First-principles data

reaction Mo(PhEt)* → Mo(cyclo[C(CHCH3)CHCHCHCHCH])* + H* on Mo(111), PhEt: ethylbenzene by RPBE//rev-vdW-DF2 (remark: this method puts whole depositions too far uphill) → ΔE_rxn (species adsorbed separately) -0.04 eV